First-principles data

| formula | space group | theory | remark | result |
|---|---|---|---|---|
| antiperovskite Sr3SnO | - | DFT-PBEsol | - | shear modulus (Hill average) 38.26 GPa; Young's modulus (Hill average) 91.06 GPa; elastic constant C11 94.81 GPa; elastic constant C12 26.02 GPa; elastic constant C44 41.08 GPa; Poisson's ratio (Hill average) 0.190 |
| NaAg3ZrSeS3 | R3m, no. 160 | MACE-MPA-0 (machine-learned potential) | - | shear modulus (Hill average) 12.60 GPa; Young's modulus (Hill average) 33.37 GPa; highest zone-centre vibration of the computed cell 342.9 cm⁻¹; energy of mixing from NaAg3ZrSe4 and NaAg3ZrS4 in the P-43m structure -0.673 meV/atom; Poisson's ratio (Hill average) 0.325; longitudinal speed of sound in a polycrystal 3.382 km/s |
| Pd4AuSnAs2 | Immm, no. 71 | PET-MAD-S 1.6 (machine-learned potential) | - | shear modulus (Hill average) 25.14 GPa; Young's modulus (Hill average) 70.51 GPa; highest zone-centre vibration of the computed cell 202.1 cm⁻¹; Poisson's ratio (Hill average) 0.403; longitudinal speed of sound in a polycrystal 3.792 km/s; transverse speed of sound in a polycrystal 1.532 km/s |
| Ti4AlCNO | Imm2, no. 44 | MACE-MPA-0 (machine-learned potential) | - | shear modulus (Hill average) 84.06 GPa; Young's modulus (Hill average) 212.2 GPa; highest zone-centre vibration of the computed cell 586.2 cm⁻¹; energy of mixing from Ti4AlC2O and Ti4AlN2O in the P-6m2 structure -11.20 meV/atom; Poisson's ratio (Hill average) 0.262; longitudinal speed of sound in a polycrystal 7.479 km/s |
| SrGe2O5 | P-1, no. 2 | MACE-MPA-0 (machine-learned potential) | - | shear modulus (Hill average) 40.03 GPa; Young's modulus (Hill average) 107.9 GPa; highest zone-centre vibration of the computed cell 774.3 cm⁻¹; Poisson's ratio (Hill average) 0.348; longitudinal speed of sound in a polycrystal 5.747 km/s; transverse speed of sound in a polycrystal 2.777 km/s |
| HgTl2SnI4 | C2/m | PET-OMat-S (machine-learned potential) | - | shear modulus (Hill average) 4.70 GPa; Young's modulus (Hill average) 11.99 GPa; Poisson's ratio (Hill average) 0.275 |
| FeAl5 | Pmma, no. 51 | MACE-MPA-0 (machine-learned potential) | - | shear modulus (Hill average) 41.87 GPa; Young's modulus (Hill average) 108.2 GPa; Poisson's ratio (Hill average) 0.293; longitudinal speed of sound in a polycrystal 6.385 km/s; transverse speed of sound in a polycrystal 3.457 km/s; elastic Debye temperature 465.0 K |
| RaCa2Sb2 | P-3m1, no. 164 | N12 | - | shear modulus (Hill average) 16.49 GPa; Young's modulus (Hill average) 41.71 GPa; elastic constant C11 50.32 GPa; elastic constant C12 22.61 GPa; elastic constant C13 19.70 GPa |
| CoTeBr | R3m, no. 160 | r2SCAN+rVV10 | - | shear modulus (Hill average) 19.44 GPa; Young's modulus (Hill average) 49.07 GPa; elastic constant C11 116.3 GPa; elastic constant C12 36.73 GPa; elastic constant C13 10.76 GPa; elastic constant C33 31.43 GPa |
| Na4Cd4P2BiSb | Pm, no. 6 | PET-OMat-S (machine-learned potential) | - | shear modulus (Hill average) 15.23 GPa; Young's modulus (Hill average) 39.87 GPa; highest zone-centre vibration of the computed cell 248.7 cm⁻¹; energy of mixing from Na2Cd2PSb and Na2Cd2PBi in the R3m structure 0.858 meV/atom; Poisson's ratio (Hill average) 0.309; longitudinal speed of sound in a polycrystal 3.337 km/s |
| Mo6CoRh | Pm-3, no. 200 | SevenNet-0 (machine-learned potential) | - | shear modulus (Hill average) 67.18 GPa; Young's modulus (Hill average) 186.4 GPa; highest zone-centre vibration of the computed cell 241.0 cm⁻¹; energy of mixing from Mo3Rh and Mo3Co in the Pm-3n structure 19.61 meV/atom; Poisson's ratio (Hill average) 0.387; longitudinal speed of sound in a polycrystal 6.020 km/s |
| RbNbCl6 | R-3 | DFT-PBEsol | - | shear modulus (Hill average) 5.09 GPa; Young's modulus (Hill average) 13.04 GPa; elastic constant C11 14.40 GPa; elastic constant C12 5.98 GPa; elastic constant C13 6.37 GPa; elastic constant C33 25.78 GPa |
| Pt7Cu2 | P-31m, no. 162 | PET-OMAD-S (machine-learned potential) | - | shear modulus (Hill average) 72.15 GPa; Young's modulus (Hill average) 196.9 GPa; elastic constant C11 379.1 GPa; elastic constant C12 194.3 GPa; elastic constant C13 171.0 GPa; elastic constant C33 351.8 GPa |
| Ga3AlB4N8 | P3m1 | MACE-MPA-0 (machine-learned potential) | - | shear modulus (Hill average) 125.2 GPa; Young's modulus (Hill average) 322.2 GPa; elastic constant C11 407.1 GPa; elastic constant C12 164.7 GPa; elastic constant C13 128.0 GPa; elastic constant C33 630.9 GPa |
| MgHf2Zr2N5 | Cm | MACE-MPA-0 (machine-learned potential) | - | shear modulus (Hill average) 133.9 GPa; Young's modulus (Hill average) 335.3 GPa; highest zone-centre vibration of the computed cell 465.0 cm⁻¹; energy of mixing from MgHf4N5 and MgZr4N5 in the I4/m structure -0.750 meV/atom; Poisson's ratio (Hill average) 0.252; longitudinal speed of sound in a polycrystal 6.680 km/s |
| SrTl2S2 | R-3m, no. 166 | rVV10 | - | shear modulus (Hill average) 16.84 GPa; Young's modulus (Hill average) 42.61 GPa; Poisson's ratio (Hill average) 0.265 |
| MoCoGa | F-43m, no. 216 | DFT-PBEsol | - | shear modulus (Hill average) 95.86 GPa; Young's modulus (Hill average) 248.7 GPa; elastic constant C11 333.3 GPa; elastic constant C12 139.9 GPa; elastic constant C44 95.31 GPa; Poisson's ratio (Hill average) 0.297 |
| CsRbPdSe2 | C2/m, no. 12 | DFT-HSE06 | - | shear modulus (Hill average) 12.09 GPa; Young's modulus (Hill average) 31.62 GPa; energy of mixing from Rb2PdSe2 and Cs2PdSe2 in the Immm structure 5.509 meV/atom; Poisson's ratio (Hill average) 0.307; longitudinal speed of sound in a polycrystal 2.920 km/s; transverse speed of sound in a polycrystal 1.540 km/s |
| Pb2Ti4O9ClF | Cm | SevenNet-0 (machine-learned potential) | - | shear modulus (Hill average) 34.34 GPa; Young's modulus (Hill average) 91.71 GPa; highest zone-centre vibration of the computed cell 833.7 cm⁻¹; Poisson's ratio (Hill average) 0.336; longitudinal speed of sound in a polycrystal 5.002 km/s; transverse speed of sound in a polycrystal 2.488 km/s |
| Zr3TiPt4Pd8 | I4/mmm, no. 139 | EAM (force field) | - | shear modulus (Hill average) 25.61 GPa; Young's modulus (Hill average) 73.07 GPa; highest zone-centre vibration of the computed cell 220.2 cm⁻¹; energy of mixing from ZrPtPd2 and TiPtPd2 in the P4/mmm structure -7.447 meV/atom; Poisson's ratio (Hill average) 0.427; longitudinal speed of sound in a polycrystal 4.075 km/s |
| MgHg2STe2 | P1, no. 1 | DFT-r2SCAN | - | shear modulus (Hill average) 14.33 GPa; Young's modulus (Hill average) 38.72 GPa; Poisson's ratio (Hill average) 0.351; longitudinal speed of sound in a polycrystal 3.147 km/s; transverse speed of sound in a polycrystal 1.508 km/s; elastic Debye temperature 160.2 K |
| VCo8 | I4/mmm, no. 139 | MACE-MPA-0 (machine-learned potential) | - | shear modulus (Hill average) 105.6 GPa; Young's modulus (Hill average) 271.9 GPa; elastic constant C11 382.8 GPa; elastic constant C12 92.79 GPa; elastic constant C13 166.7 GPa; elastic constant C33 303.7 GPa |
| Tl4InBr5 | I4/m, no. 87 | PET-MAD-S 1.6 (machine-learned potential) | - | shear modulus (Hill average) 4.88 GPa; Young's modulus (Hill average) 13.49 GPa; elastic constant C11 36.40 GPa; elastic constant C12 13.19 GPa; elastic constant C13 7.41 GPa; elastic constant C33 42.61 GPa |
| Ga4Al2PBi2Sb3 | P1, no. 1 | PET-OMat-S (machine-learned potential) | - | shear modulus (Hill average) 26.68 GPa; Young's modulus (Hill average) 66.73 GPa; highest zone-centre vibration of the computed cell 319.4 cm⁻¹; energy of mixing from Ga4Al2PSb5 and Ga4Al2PBi5 in the R3 structure 1.472 meV/atom; Poisson's ratio (Hill average) 0.251; longitudinal speed of sound in a polycrystal 3.861 km/s |
| W4Mo3 | R3m, no. 160 | EAM (force field) | - | shear modulus (Hill average) 142.3 GPa; Young's modulus (Hill average) 367.4 GPa; elastic constant C11 480.3 GPa; elastic constant C12 197.8 GPa; elastic constant C13 201.8 GPa; elastic constant C33 480.0 GPa |
| TiV3 | Cmcm, no. 63 | MEAM (force field) | doubtful: it relaxed to a cell whose proportions differ from the given one's by over 8% | shear modulus (Hill average) 85.75 GPa; Young's modulus (Hill average) 215.2 GPa; Poisson's ratio (Hill average) 0.255; longitudinal speed of sound in a polycrystal 6.819 km/s; transverse speed of sound in a polycrystal 3.910 km/s; elastic Debye temperature 526.1 K |
| PdSeO3 | C2/m, no. 12 | rVV10 | - | shear modulus (Hill average) 15.23 GPa; Young's modulus (Hill average) 40.36 GPa; Poisson's ratio (Hill average) 0.325 |
| TiAgIn | P6_3/mmc, no. 194 | PET-OMAD-S (machine-learned potential) | - | shear modulus (Hill average) 45.64 GPa; Young's modulus (Hill average) 120.1 GPa; elastic constant C11 188.2 GPa; elastic constant C12 93.33 GPa; elastic constant C13 63.06 GPa; elastic constant C33 168.3 GPa |
| Co4Ni3Pt2Cu | Cm, no. 8 | EAM (force field) | - | shear modulus (Hill average) 62.93 GPa; Young's modulus (Hill average) 170.5 GPa; highest zone-centre vibration of the computed cell 304.4 cm⁻¹; energy of mixing from Co4Ni5Cu and Co4Pt5Cu in the Cm structure -55.87 meV/atom; Poisson's ratio (Hill average) 0.354; longitudinal speed of sound in a polycrystal 4.728 km/s |
| NbCoNiAl | F-43m, no. 216 | PET-OMat-S (machine-learned potential) | - | shear modulus (Hill average) 32.93 GPa; Young's modulus (Hill average) 93.35 GPa; elastic constant C11 201.0 GPa; elastic constant C12 181.8 GPa; elastic constant C44 70.13 GPa; Poisson's ratio (Hill average) 0.417 |
| Cs2ThI6 | Fm-3m | DFT-PBEsol | - | shear modulus (Hill average) 5.04 GPa; Young's modulus (Hill average) 12.99 GPa; elastic constant C11 15.15 GPa; elastic constant C12 7.68 GPa; elastic constant C44 6.17 GPa |
| TaMo2 | P4/mmm, no. 123 | SevenNet-0 (machine-learned potential) | - | shear modulus (Hill average) 30.02 GPa; Young's modulus (Hill average) 86.25 GPa; elastic constant C11 285.5 GPa; elastic constant C12 206.2 GPa; elastic constant C13 195.1 GPa; elastic constant C33 274.1 GPa |